SnTiPb2O6 (No. 123) by SCAN → calculated E_gap 2.25 eV